crystal; method; theoretical band gap [eV]; expt.
MgO (magnesium monoxide); HSE06; 6.21; band gap = 7.8 eV (magnesia)